r2SCAN+rVV10 with HSE06 band edges predicts that Mg4ZnSe5 in R3m has a n type limit below conduction band of -0.20 eV.